Relaxed structures from a DFT study of the etch step (*N)SiF3 + HF(g) + H2O(g) → *NH + H2O(g) + SiF4(g) (HF breaking the last Si-N back bond, with H2O as the proton's relay; once the site has reacted with 2 HF; the site also has a dative bond to *NH2) on β-Si3N4(10-10) with 4.5 NH2 and 4.5 NH per nm²

They can include metastable forms, forms that only their symmetry keeps from distorting, and reference structures, such as a clean host or a free molecule. Many lattices were held, and may come from another functional. Learned potentials proposed many of the starting structures, and made any amorphous part.

A slab (4 F, 33 H, 53 N, 1 O and 36 Si atoms), relaxed in r2SCAN+rVV10 with the first 48 atoms held:
127
Lattice="11.5584 0 0 -1.5723 11.451 0 0 0 25" pbc="T T F"
H 10.957 0.417 6
H 8.768 2.325 6
H 6.58 4.234 6
H 4.391 6.142 6
H 2.203 8.051 6
H 0.014 9.96 6
H 4.838 0.961 7.159
H 2.649 2.869 7.159
H 0.461 4.778 7.159
H 9.831 6.686 7.159
H 7.642 8.595 7.159
H 5.454 10.504 7.159
Si 10.872 0.317 7.477
Si 8.683 2.225 7.477
Si 6.495 4.134 7.477
Si 4.306 6.042 7.477
Si 2.118 7.951 7.477
Si -0.071 9.859 7.477
N 5.232 0.477 7.955
N 9.247 0.663 7.975
N 3.044 2.386 7.955
N 7.058 2.571 7.975
N 0.855 4.294 7.955
N 4.87 4.48 7.975
N 10.225 6.203 7.955
N 2.681 6.388 7.975
N 8.037 8.111 7.955
N 0.493 8.297 7.975
N 5.848 10.02 7.955
N 9.863 10.205 7.975
N 0.355 1.511 8.179
N 9.725 3.42 8.179
N 7.536 5.328 8.179
N 5.348 7.237 8.179
N 3.159 9.145 8.179
N 0.971 11.054 8.179
Si 1.998 1.187 8.629
Si -0.191 3.095 8.629
Si 9.18 5.003 8.629
Si 6.991 6.912 8.629
Si 4.803 8.82 8.629
Si 2.614 10.729 8.629
Si 6.138 1.516 8.997
Si 3.95 3.425 8.997
Si 1.761 5.333 8.997
Si -0.427 7.242 8.997
Si 8.943 9.15 8.997
Si 6.754 11.059 8.997
N 7.26 0.605 9.936
N 5.075 2.519 9.921
N 2.874 4.409 9.939
N 0.695 6.322 9.942
N 10.051 8.227 9.936
N 7.864 10.145 9.94
N 2.113 1.248 10.378
N -0.068 3.193 10.363
N 9.289 5.089 10.366
N 7.097 6.993 10.366
N 4.924 8.905 10.357
N 2.711 10.812 10.376
Si 1.073 2.296 11.317
Si 10.444 4.207 11.324
Si 8.243 6.104 11.325
Si 6.054 8.006 11.33
Si 3.907 9.948 11.304
Si 3.293 0.414 11.365
Si 7.418 0.784 11.649
Si 5.248 2.694 11.623
Si 3.034 4.572 11.654
Si 0.847 6.48 11.669
Si 10.201 8.366 11.658
Si 8.005 10.307 11.652
N 9.05 0.447 12.14
N 6.885 2.376 12.083
N 4.686 4.26 12.091
N 2.509 6.162 12.108
N 0.259 8.03 12.141
H 0.936 8.787 12.052
N 9.671 9.982 12.057
N 4.24 1.506 12.27
N 2.004 3.359 12.287
N -0.192 5.277 12.282
N 9.152 7.186 12.284
N 6.976 9.1 12.282
N 4.808 11.045 12.257
N 0.154 1.291 12.405
N 9.559 3.203 12.445
N 7.368 5.101 12.459
N 5.189 6.987 12.453
N 3.151 8.926 12.454
N 0.836 11.056 12.655
Si -0.875 11.157 12.747
Si 10.092 1.611 12.879
Si 7.914 3.51 12.864
Si 5.711 5.406 12.861
Si 3.53 7.331 12.866
H 4.52 1.137 13.169
H 2.195 3.03 13.225
H 2.79 9.444 13.246
H 4.871 10.804 13.236
H -0.161 5.112 13.279
H 9.222 7.013 13.278
H 7.084 8.851 13.256
Si 1.133 11.021 14.401
F 2.794 11.138 14.354
N 7.757 3.123 14.543
N -0.774 10.817 14.503
N 10.117 1.308 14.589
N 5.37 5.199 14.554
N 3.178 7.256 14.584
H -1.042 9.852 14.73
H 5.091 4.272 14.843
H 6.837 2.864 14.867
H 1.569 6.907 14.895
H 9.195 1.398 15.003
H 3.728 6.508 15.011
H -0.479 7.501 14.994
F 10.226 8.026 14.963
H 10.718 1.967 15.077
H 3.378 8.122 15.076
H -1.344 11.45 15.062
F 2.587 0.948 15.243
H 8.204 3.72 15.226
H 6.031 5.575 15.223
O 0.635 6.592 15.177
F 1.276 9.609 15.187
H 0.711 6.458 16.127

A slab (31 H, 53 N and 35 Si atoms), relaxed in r2SCAN+rVV10 with the first 48 atoms held:
119
Lattice="11.5584 0 0 -1.5723 11.451 0 0 0 25" pbc="T T F"
H 10.957 0.417 6
H 8.768 2.325 6
H 6.58 4.234 6
H 4.391 6.142 6
H 2.203 8.051 6
H 0.014 9.96 6
H 4.838 0.961 7.159
H 2.649 2.869 7.159
H 0.461 4.778 7.159
H 9.831 6.686 7.159
H 7.642 8.595 7.159
H 5.454 10.504 7.159
Si 10.872 0.317 7.477
Si 8.683 2.225 7.477
Si 6.495 4.134 7.477
Si 4.306 6.042 7.477
Si 2.118 7.951 7.477
Si -0.071 9.859 7.477
N 5.232 0.477 7.955
N 9.247 0.663 7.975
N 3.044 2.386 7.955
N 7.058 2.571 7.975
N 0.855 4.294 7.955
N 4.87 4.48 7.975
N 10.225 6.203 7.955
N 2.681 6.388 7.975
N 8.037 8.111 7.955
N 0.493 8.297 7.975
N 5.848 10.02 7.955
N 9.863 10.205 7.975
N 0.355 1.511 8.179
N 9.725 3.42 8.179
N 7.536 5.328 8.179
N 5.348 7.237 8.179
N 3.159 9.145 8.179
N 0.971 11.054 8.179
Si 1.998 1.187 8.629
Si -0.191 3.095 8.629
Si 9.18 5.003 8.629
Si 6.991 6.912 8.629
Si 4.803 8.82 8.629
Si 2.614 10.729 8.629
Si 6.138 1.516 8.997
Si 3.95 3.425 8.997
Si 1.761 5.333 8.997
Si -0.427 7.242 8.997
Si 8.943 9.15 8.997
Si 6.754 11.059 8.997
N 7.26 0.607 9.941
N 5.067 2.514 9.941
N 2.874 4.415 9.941
N 0.687 6.322 9.941
N 10.049 8.229 9.941
N 7.863 10.138 9.94
N 2.124 1.277 10.357
N -0.074 3.169 10.364
N 9.291 5.076 10.365
N 7.097 6.983 10.366
N 4.919 8.896 10.36
N 2.754 10.819 10.363
Si 3.268 0.39 11.3
Si 1.044 2.248 11.321
Si 10.409 4.153 11.317
Si 8.212 6.059 11.319
Si 6.023 7.966 11.325
Si 3.907 9.935 11.311
Si 7.4 0.765 11.666
Si 5.224 2.658 11.663
Si 3.002 4.538 11.663
Si 0.797 6.432 11.669
Si 10.154 8.334 11.67
Si 7.98 10.262 11.663
H 0.864 8.717 11.952
N 9.025 0.388 12.144
N 6.859 2.338 12.124
N 4.633 4.215 12.144
N 2.445 6.125 12.118
N 9.611 9.914 12.132
N 0.205 7.97 12.171
N 4.199 1.44 12.291
N 1.962 3.325 12.309
N -0.238 5.226 12.308
N 9.113 7.134 12.318
N 6.931 9.054 12.31
N 4.795 11.008 12.319
N 0.139 1.21 12.383
N 9.527 3.13 12.4
N 7.326 5.043 12.402
N 5.137 6.928 12.399
N 0.742 10.908 12.384
N 3.144 8.901 12.472
Si -0.894 11.084 12.835
Si 10.07 1.565 12.864
Si 7.906 3.493 12.91
Si 5.7 5.366 12.871
Si 3.502 7.27 12.854
H 1.245 10.312 13.027
H 5.282 10.475 13.034
H 4.557 1.001 13.131
H 2.369 2.852 13.109
H 0.118 4.77 13.139
H 9.497 6.663 13.13
H 7.339 8.578 13.108
H 2.959 9.395 13.339
N -1.043 10.802 14.537
N 9.906 1.442 14.581
N 7.865 3.423 14.618
N 5.608 5.153 14.583
N 3.264 7.054 14.556
H -1.151 9.838 14.823
H 10.316 0.583 14.941
H 2.312 6.896 14.855
H 8.245 2.561 14.997
H 6.954 3.636 15.01
H 4.703 5.421 14.957
H 10.324 2.219 15.082
H 6.329 5.647 15.099
H 3.742 7.658 15.211
H -0.426 11.287 15.175

A slab (4 F, 33 H, 53 N, 1 O and 36 Si atoms), relaxed in r2SCAN+rVV10 with the first 48 atoms held:
127
Lattice="11.5584 0 0 -1.5723 11.451 0 0 0 25" pbc="T T F"
H 10.957 0.417 6
H 8.768 2.325 6
H 6.58 4.234 6
H 4.391 6.142 6
H 2.203 8.051 6
H 0.014 9.96 6
H 4.838 0.961 7.159
H 2.649 2.869 7.159
H 0.461 4.778 7.159
H 9.831 6.686 7.159
H 7.642 8.595 7.159
H 5.454 10.504 7.159
Si 10.872 0.317 7.477
Si 8.683 2.225 7.477
Si 6.495 4.134 7.477
Si 4.306 6.042 7.477
Si 2.118 7.951 7.477
Si -0.071 9.859 7.477
N 5.232 0.477 7.955
N 9.247 0.663 7.975
N 3.044 2.386 7.955
N 7.058 2.571 7.975
N 0.855 4.294 7.955
N 4.87 4.48 7.975
N 10.225 6.203 7.955
N 2.681 6.388 7.975
N 8.037 8.111 7.955
N 0.493 8.297 7.975
N 5.848 10.02 7.955
N 9.863 10.205 7.975
N 0.355 1.511 8.179
N 9.725 3.42 8.179
N 7.536 5.328 8.179
N 5.348 7.237 8.179
N 3.159 9.145 8.179
N 0.971 11.054 8.179
Si 1.998 1.187 8.629
Si -0.191 3.095 8.629
Si 9.18 5.003 8.629
Si 6.991 6.912 8.629
Si 4.803 8.82 8.629
Si 2.614 10.729 8.629
Si 6.138 1.516 8.997
Si 3.95 3.425 8.997
Si 1.761 5.333 8.997
Si -0.427 7.242 8.997
Si 8.943 9.15 8.997
Si 6.754 11.059 8.997
N 7.261 0.606 9.943
N 5.073 2.515 9.928
N 2.878 4.416 9.925
N 0.689 6.32 9.941
N 10.051 8.228 9.94
N 7.863 10.142 9.943
N 2.123 1.257 10.382
N -0.046 3.212 10.359
N 9.282 5.086 10.358
N 7.093 6.991 10.367
N 4.912 8.888 10.358
N 2.707 10.799 10.377
Si 1.07 2.301 11.318
Si 10.43 4.193 11.31
Si 8.225 6.083 11.32
Si 6.034 7.983 11.334
Si 3.894 9.922 11.313
Si 3.287 0.394 11.362
Si 5.248 2.687 11.636
Si 3.032 4.575 11.632
Si 7.406 0.776 11.665
Si 0.829 6.464 11.668
Si 10.187 8.348 11.663
Si 7.985 10.291 11.66
N 6.872 2.364 12.119
N 4.668 4.253 12.082
N 2.492 6.157 12.078
H 0.917 8.757 12.119
N 9.65 9.955 12.08
N 9.033 0.42 12.168
N 0.233 8.002 12.174
N 4.215 1.501 12.29
N 2.037 3.332 12.337
N -0.189 5.24 12.278
N 9.146 7.156 12.294
N 6.958 9.078 12.28
N 4.786 11.034 12.259
N 0.133 1.271 12.355
N 9.543 3.171 12.387
N 7.354 5.08 12.438
N 5.179 6.958 12.463
N 3.144 8.898 12.47
N 0.816 11.037 12.64
Si -0.892 11.152 12.727
H 2.667 2.703 12.849
Si 10.085 1.605 12.871
Si 7.925 3.502 12.891
Si 5.712 5.372 12.873
Si 3.527 7.294 12.875
H 4.549 1.103 13.16
H 9.323 6.838 13.237
H 4.84 10.816 13.244
H -0.313 5.134 13.28
H 7.021 8.856 13.264
H 2.91 9.428 13.304
H 1.785 4.201 13.987
F 2.785 11.025 14.332
Si 1.126 10.986 14.383
N 5.513 5.018 14.545
N -0.804 10.885 14.499
N 10.152 1.366 14.586
N 7.896 3.202 14.58
N 3.202 7.097 14.585
H 2.22 5.498 14.79
H -1.139 9.973 14.795
O 1.775 4.617 14.883
H 4.601 4.737 14.88
H 2.502 7.754 14.928
H 0.223 0.145 14.999
H 9.226 1.341 15.003
H 10.63 2.152 15.032
H 7.006 3.414 15.016
H 8.649 3.641 15.101
F 1.18 9.539 15.123
F 2.641 0.9 15.233
H 0.376 4.575 15.199
H 4.007 7.157 15.197
F 10.937 4.473 15.259
H 6.016 5.535 15.252

A slab (4 F, 33 H, 53 N, 1 O and 36 Si atoms), relaxed in r2SCAN+rVV10 with the first 48 atoms held:
127
Lattice="11.5584 0 0 -1.5723 11.451 0 0 0 25" pbc="T T F"
H 10.957 0.417 6
H 8.768 2.325 6
H 6.58 4.234 6
H 4.391 6.142 6
H 2.203 8.051 6
H 0.014 9.96 6
H 4.838 0.961 7.159
H 2.649 2.869 7.159
H 0.461 4.778 7.159
H 9.831 6.686 7.159
H 7.642 8.595 7.159
H 5.454 10.504 7.159
Si 10.872 0.317 7.477
Si 8.683 2.225 7.477
Si 6.495 4.134 7.477
Si 4.306 6.042 7.477
Si 2.118 7.951 7.477
Si -0.071 9.859 7.477
N 5.232 0.477 7.955
N 9.247 0.663 7.975
N 3.044 2.386 7.955
N 7.058 2.571 7.975
N 0.855 4.294 7.955
N 4.87 4.48 7.975
N 10.225 6.203 7.955
N 2.681 6.388 7.975
N 8.037 8.111 7.955
N 0.493 8.297 7.975
N 5.848 10.02 7.955
N 9.863 10.205 7.975
N 0.355 1.511 8.179
N 9.725 3.42 8.179
N 7.536 5.328 8.179
N 5.348 7.237 8.179
N 3.159 9.145 8.179
N 0.971 11.054 8.179
Si 1.998 1.187 8.629
Si -0.191 3.095 8.629
Si 9.18 5.003 8.629
Si 6.991 6.912 8.629
Si 4.803 8.82 8.629
Si 2.614 10.729 8.629
Si 6.138 1.516 8.997
Si 3.95 3.425 8.997
Si 1.761 5.333 8.997
Si -0.427 7.242 8.997
Si 8.943 9.15 8.997
Si 6.754 11.059 8.997
N 7.258 0.605 9.94
N 5.071 2.514 9.929
N 2.874 4.415 9.938
N 0.693 6.326 9.944
N 10.051 8.23 9.938
N 7.863 10.144 9.941
N 2.12 1.239 10.377
N -0.052 3.198 10.358
N 9.289 5.083 10.359
N 7.1 6.988 10.365
N 4.925 8.891 10.356
N 2.712 10.798 10.375
Si 1.063 2.276 11.306
Si 10.429 4.183 11.313
Si 8.225 6.075 11.319
Si 6.041 7.98 11.331
Si 3.902 9.926 11.303
Si 3.285 0.386 11.363
Si 5.237 2.679 11.64
Si 7.402 0.774 11.661
Si 3.012 4.552 11.66
Si 0.818 6.456 11.675
Si 10.177 8.342 11.661
Si 7.98 10.287 11.659
N 6.866 2.358 12.113
N 4.654 4.239 12.099
N 2.473 6.139 12.12
H 0.899 8.757 12.098
N 9.64 9.946 12.083
N 9.027 0.416 12.158
N 0.223 7.996 12.176
N 4.214 1.486 12.289
N 2.002 3.312 12.329
N -0.213 5.247 12.285
N 9.131 7.156 12.306
N 6.96 9.069 12.291
N 4.793 11.025 12.258
N 0.127 1.255 12.352
N 9.542 3.159 12.389
N 7.35 5.066 12.424
N 5.176 6.944 12.442
N 3.144 8.891 12.445
N 0.812 11.02 12.634
Si -0.897 11.139 12.728
Si 3.532 7.292 12.834
Si 10.079 1.589 12.875
H 2.578 2.734 12.945
Si 7.921 3.491 12.882
Si 5.709 5.358 12.877
H 4.546 1.093 13.162
H 9.456 6.733 13.167
H 7.217 8.706 13.2
H 4.909 10.756 13.225
H -0.123 4.985 13.267
H 2.886 9.421 13.271
H 0.941 3.532 13.969
F 2.783 10.982 14.324
Si 1.125 10.959 14.377
N 5.541 5.038 14.549
N -0.801 10.865 14.5
N 10.158 1.339 14.582
N 7.884 3.186 14.573
N 3.251 7.188 14.594
O 0.444 3.763 14.78
H -1.146 9.955 14.791
H 4.641 4.754 14.927
H 2.445 7.761 14.853
H 0.236 0.127 15.006
H 9.249 1.354 15.03
H 10.727 2.079 15.006
H 6.997 3.425 15.005
H 8.644 3.595 15.104
H 2.966 5.923 15.094
H 4.036 7.545 15.133
F 1.174 9.504 15.109
F 2.651 0.871 15.227
H 6.069 5.567 15.23
H 1.149 4.175 15.311
F 2.795 4.951 15.492
